Simulation summary

Calculations on Ta-terminated rock-salt TaN(111), 7 atomic planes thick, sandwiched between MnP-type PtSi(010) (listed from the bottom up, matched at 1:4:1 surface cells, strained by up to 2.9%, each crystal's close-packed rows turned from the last one's by 15° then 15°) with r2SCAN (remark: an idealized interface; a layer is distorted or partly rebuilt) yield a perpendicular distance from the topmost atomic plane of TaN to the first atomic plane of the PtSi above of 2.19 Å, a minimum N-Si distance at the interface between the TaN and the upper PtSi of 3.29 Å, a minimum N-Pt distance at the interface between the TaN and the upper PtSi of 3.48 Å, a minimum Ta-Si distance at the interface between the TaN and the upper PtSi of 2.59 Å and a minimum Ta-Pt distance at the interface between the TaN and the upper PtSi of 2.67 Å.
With r2SCAN, we obtain for the MnP-type NiSi(010) / 4 atomic planes of bcc Mo(110) / MnP-type NiSi(010) junction (listed from the bottom up, matched at 3:13:3 surface cells, strained by up to 3.3%, each crystal's close-packed rows turned from the last one's by 1° then 1°) (remark: an idealized interface; a lower structure may exist) an interlayer spacing (between the lower NiSi and the Mo) of 2.16 Å, a d_min(Si–Mo) between the lower NiSi and the Mo layer of 2.47 Å and a d_min(Ni–Mo) between the lower NiSi and the Mo layer of 2.45 Å.
With r2SCAN, we obtain for the hcp Ru(0001) / 4 atomic planes of rock-salt TiC(001) / hcp Ru(0001) junction (listed from the bottom up, matched at 15:10:15 surface cells, strained by up to 1.8%, each crystal's close-packed rows turned from the last one's by 4° then 4°) (remark: an idealized interface) a TiC/upper Ru interfacial interlayer spacing of 2.09 Å, a minimum C-Ru distance at the interface between the TiC and the upper Ru of 2.05 Å and a minimum Ti-Ru distance at the interface between the TiC and the upper Ru of 2.46 Å.
Calculations on the bcc W(110) / 7 atomic planes of N-terminated rock-salt TiN(111) / bcc Mo(110) junction (listed from the bottom up, matched at 10:9:10 surface cells, strained by up to 1.1%, close-packed rows parallel) with r2SCAN (remark: an idealized interface) yield an interlayer spacing between the lower W and the TiN of 1.26 Å, a closest W-N approach between the lower W and the TiN of 2.08 Å and a closest W-Ti approach between the lower W and the TiN of 2.93 Å.
With r2SCAN, we obtain for the fcc Rh(111) / C49 ZrSi2(001) junction (listed from the bottom up, matched at 17:4 surface cells, strained by up to 2.2%, each crystal's close-packed rows turned from the last one's by 11°) (remark: an idealized interface) an interlayer distance, lower Rh to upper ZrSi₂ of 1.98 Å, a nearest-neighbor Rh-Si separation between the lower Rh and the upper ZrSi₂ of 2.25 Å and a nearest-neighbor Rh-Zr separation between the lower Rh and the upper ZrSi₂ of 2.45 Å.
Calculations on the fcc Au(111) / bcc Mo(110) junction (listed from the bottom up, matched at 14:15 surface cells, strained by up to 1%, close-packed rows parallel) with r2SCAN (remark: an idealized interface) yield an interlayer separation d (lower Au/upper Mo) of 2.36 Å and a minimum interatomic distance d_min between the lower Au slab and the upper Mo slab of 2.78 Å.
Calculations on the W(110)/TaSi₂(0001) (bcc/C40) heterostructure (listed from the bottom up, matched at 11:4 surface cells, strained by up to 1.9%, each crystal's close-packed rows turned from the last one's by 11°) with r2SCAN (remark: an idealized interface) yield an interlayer distance, lower W to upper TaSi₂ of 2.30 Å, a nearest-neighbor W-Si separation between the lower W and the upper TaSi₂ of 2.47 Å and a nearest-neighbor W-Ta separation between the lower W and the upper TaSi₂ of 2.67 Å.
With r2SCAN, we obtain for the interface between fcc Cu(111) and FeB-type TiSi(010) (listed from the bottom up, matched at 12:2 surface cells, strained by up to 0.7%, close-packed rows parallel) (remark: an idealized interface) an interlayer distance, lower Cu to upper TiSi of 2.03 Å, a nearest-neighbor Cu-Si separation between the lower Cu and the upper TiSi of 2.26 Å and a nearest-neighbor Cu-Ti separation between the lower Cu and the upper TiSi of 2.52 Å.
Calculations on the fcc Rh(111)/HfN(001)/fcc Rh(111) junction with 4 atomic layers of rock-salt HfN (listed from the bottom up, matched at 5:3:5 surface cells, strained by up to 1.9%, each crystal's close-packed rows turned from the last one's by 14° then 14°, the two leads twinned) with r2SCAN (remark: an idealized interface) yield a HfN/upper Rh interfacial interlayer spacing of 2.59 Å, a minimum N-Rh distance at the interface between the HfN and the upper Rh of 3.09 Å and a minimum Hf-Rh distance at the interface between the HfN and the upper Rh of 2.58 Å.
With r2SCAN, we obtain for the C11b MoSi₂(110)/C11b MoSi₂(110) contact with 7 atomic layers of Ti-terminated B1 TiN(111) inserted at the interface (listed from the bottom up, matched at 3:7:3 surface cells, strained by up to 0.8%, each crystal's close-packed rows turned from the last one's by 19° then 19°) (remark: an idealized interface) a perpendicular distance from the topmost atomic plane of TiN to the first atomic plane of the MoSi₂ above of 2.32 Å, a minimum N-Si distance at the interface between the TiN and the upper MoSi₂ of 3.42 Å, a minimum N-Mo distance at the interface between the TiN and the upper MoSi₂ of 3.64 Å, a minimum Ti-Si distance at the interface between the TiN and the upper MoSi₂ of 2.47 Å and a minimum Ti-Mo distance at the interface between the TiN and the upper MoSi₂ of 2.63 Å.
Calculations on the interface between fcc Ir(111) and MnP-type PtSi(010) (listed from the bottom up, matched at 15:3 surface cells, strained by up to 2.9%, each crystal's close-packed rows turned from the last one's by 4°) with r2SCAN (remark: an idealized interface) yield an interlayer distance, lower Ir to upper PtSi of 2.21 Å, a nearest-neighbor Ir-Si separation between the lower Ir and the upper PtSi of 2.30 Å and a nearest-neighbor Ir-Pt separation between the lower Ir and the upper PtSi of 2.67 Å.
With r2SCAN, we obtain for the bcc Nb(110) / hcp Ru(0001) junction (listed from the bottom up, matched at 9:11 surface cells, strained by up to 0.1%, each crystal's close-packed rows turned from the last one's by 5°) (remark: an idealized interface) an interlayer separation d (lower Nb/upper Ru) of 2.30 Å and a minimum interatomic distance d_min between the lower Nb slab and the upper Ru slab of 2.54 Å.
With r2SCAN, we obtain for the N-terminated rock-salt TiN(111) / bcc W(110) junction (listed from the bottom up, matched at 9:10 surface cells, strained by up to 0.9%, close-packed rows parallel) (remark: an idealized interface) an interlayer spacing (between the lower TiN and the upper W) of 1.26 Å, a shortest N–W distance across the interface between the lower TiN and upper W slabs of 2.08 Å and a shortest Ti–W distance across the interface between the lower TiN and upper W slabs of 2.95 Å.
With r2SCAN, we obtain for the Si-terminated fluorite CoSi2(111) / 7 atomic planes of Ta-terminated rock-salt TaN(111) / Si-terminated fluorite CoSi2(111) junction (listed from the bottom up, matched at 9:13:9 surface cells, strained by up to 0.4%, each crystal's close-packed rows turned from the last one's by 14° then 14°, the two leads aligned) (remark: an idealized interface; a lower structure may exist) a d_interlayer (bottom CoSi₂/TaN) of 1.97 Å, a min. Si-N interatomic distance, CoSi₂/TaN (bottom interface) of 3.29 Å, a min. Si-Ta interatomic distance, CoSi₂/TaN (bottom interface) of 2.43 Å, a min. Co-N interatomic distance, CoSi₂/TaN (bottom interface) of 3.30 Å and a min. Co-Ta interatomic distance, CoSi₂/TaN (bottom interface) of 2.69 Å.
With r2SCAN, we obtain for the (111)-oriented rocksalt-TaN/fcc-Cu heterointerface with N termination on the TaN side (listed from the bottom up, matched at 9:13 surface cells, strained by up to 1.2%, each crystal's close-packed rows turned from the last one's by 14°) (remark: an idealized interface) an interlayer spacing (between the lower TaN and the upper Cu) of 1.87 Å, a shortest N–Cu distance across the interface between the lower TaN and upper Cu slabs of 1.94 Å and a shortest Ta–Cu distance across the interface between the lower TaN and upper Cu slabs of 2.94 Å.
With r2SCAN, we obtain for the fcc Ir(111) / 1 atomic plane of hcp Ti(0001) / fcc Ir(111) junction (listed from the bottom up, matched at 16:13:16 surface cells, strained by up to 1.8%, each crystal's close-packed rows turned from the last one's by 14° then 14°, the two leads twinned) (remark: an idealized interface; a layer is distorted or partly rebuilt) an interlayer spacing at the Ti/top Ir interface of 2.12 Å and a shortest interatomic distance between the Ti layer and the Ir above it of 2.42 Å.
Calculations on the CsCl-type IrAl(110) / 4 atomic planes of bcc Ta(110) / CsCl-type IrAl(110) junction (listed from the bottom up, matched at 4:6:4 surface cells, strained by up to 3.1%, each crystal's close-packed rows turned from the last one's by 16° then 16°) with r2SCAN (remark: an idealized interface) yield an interlayer spacing (between the Ta and the upper IrAl) of 2.36 Å, a shortest Ta-Al nearest-neighbor distance between the Ta film and the top IrAl of 2.80 Å and a shortest Ta-Ir nearest-neighbor distance between the Ta film and the top IrAl of 2.69 Å.
With r2SCAN, we obtain for the C40 NbSi2(0001) / 7 atomic planes of Ta-terminated rock-salt TaN(111) / C40 NbSi2(0001) junction (listed from the bottom up, matched at 3:7:3 surface cells, strained by up to 0.6%, each crystal's close-packed rows turned from the last one's by 17° then 17°) (remark: an idealized interface) a d_interlayer (bottom NbSi₂/TaN) of 2.30 Å, a min. Si-N interatomic distance, NbSi₂/TaN (bottom interface) of 3.56 Å, a min. Si-Ta interatomic distance, NbSi₂/TaN (bottom interface) of 2.47 Å, a min. Nb-N interatomic distance, NbSi₂/TaN (bottom interface) of 3.74 Å and a min. Nb-Ta interatomic distance, NbSi₂/TaN (bottom interface) of 2.69 Å.
Calculations on the L12 Al3Sc(111) / 7 atomic planes of Ta-terminated rock-salt TaN(111) / L12 Al3Sc(111) junction (listed from the bottom up, matched at 4:13:4 surface cells, strained by up to 2.1%, each crystal's close-packed rows turned from the last one's by 14° then 14°, the two leads twinned) with r2SCAN (remark: an idealized interface) yield a perpendicular distance from the topmost atomic plane of TaN to the first atomic plane of the Al₃Sc above of 2.41 Å, a minimum N-Al distance at the interface between the TaN and the upper Al₃Sc of 3.53 Å, a minimum N-Sc distance at the interface between the TaN and the upper Al₃Sc of 3.78 Å, a minimum Ta-Al distance at the interface between the TaN and the upper Al₃Sc of 2.66 Å and a minimum Ta-Sc distance at the interface between the TaN and the upper Al₃Sc of 2.86 Å.
Calculations on the fcc Ir(111) / 4 atomic planes of rock-salt TaC(001) / fcc Ir(111) junction (listed from the bottom up, matched at 15:10:15 surface cells, strained by up to 2.4%, each crystal's close-packed rows turned from the last one's by 4° then 4°, the two leads aligned) with r2SCAN (remark: an idealized interface) yield a TaC/upper Ir interfacial interlayer spacing of 2.26 Å, a minimum C-Ir distance at the interface between the TaC and the upper Ir of 2.17 Å and a minimum Ta-Ir distance at the interface between the TaC and the upper Ir of 2.62 Å.
With r2SCAN, we obtain for the fcc Ir(111) / 2 atomic planes of rock-salt TiN(001) / fcc Ir(111) junction (listed from the bottom up, matched at 16:11:16 surface cells, strained by up to 2.4%, each crystal's close-packed rows turned from the last one's by 4° then 4°, the two leads twinned) (remark: an idealized interface) a TiN/upper Ir interfacial interlayer spacing of 2.45 Å, a minimum N-Ir distance at the interface between the TiN and the upper Ir of 2.17 Å and a minimum Ti-Ir distance at the interface between the TiN and the upper Ir of 2.54 Å.
With r2SCAN, we obtain for the Ir2Si-terminated MnP-type IrSi(101) / 7 atomic planes of N-terminated rock-salt TiN(111) / Ir2Si-terminated MnP-type IrSi(101) junction (listed from the bottom up, matched at 4:14:4 surface cells, strained by up to 1.5%, each crystal's close-packed rows turned from the last one's by 9° then 9°, the two leads aligned) (remark: an idealized interface) a d_interlayer (bottom IrSi/TiN) of 1.76 Å, a min. Si-N interatomic distance, IrSi/TiN (bottom interface) of 1.75 Å, a min. Si-Ti interatomic distance, IrSi/TiN (bottom interface) of 2.78 Å, a min. Ir-N interatomic distance, IrSi/TiN (bottom interface) of 1.96 Å and a min. Ir-Ti interatomic distance, IrSi/TiN (bottom interface) of 2.80 Å.
With r2SCAN, we obtain for the Si-terminated fluorite NiSi2(111) / 7 atomic planes of N-terminated rock-salt TiN(111) / Si-terminated fluorite NiSi2(111) junction (listed from the bottom up, matched at 7:12:7 surface cells, strained by up to 1.9%, each crystal's close-packed rows turned from the last one's by 11° then 11°, the two leads aligned) (remark: an idealized interface) a perpendicular distance from the topmost atomic plane of TiN to the first atomic plane of the NiSi₂ above of 1.36 Å, a minimum N-Si distance at the interface between the TiN and the upper NiSi₂ of 1.72 Å, a minimum N-Ni distance at the interface between the TiN and the upper NiSi₂ of 2.15 Å, a minimum Ti-Si distance at the interface between the TiN and the upper NiSi₂ of 2.61 Å and a minimum Ti-Ni distance at the interface between the TiN and the upper NiSi₂ of 3.41 Å.
Calculations on the junction of two (111)-oriented face-centered cubic iridium crystals separated by 7 atomic planes of (110)-oriented body-centered cubic tantalum (listed from the bottom up, matched at 6:5:6 surface cells, strained by up to 0.9%, each crystal's close-packed rows turned from the last one's by 19° then 19°, the two leads twinned) with r2SCAN (remark: an idealized interface) yield an interlayer spacing at the Ta/top Ir interface of 2.30 Å and a shortest interatomic distance between the Ta layer and the Ir above it of 2.51 Å.